Ti₄C₃Bi in P6₃/mmc by r2SCAN meta-GGA → volume per atom 12.9 Å^3/atom
Hf₂ZrIn₂N₂ in P6₃/mmc, no spin by r2SCAN meta-GGA → volume per atom 16.6 Å^3/atom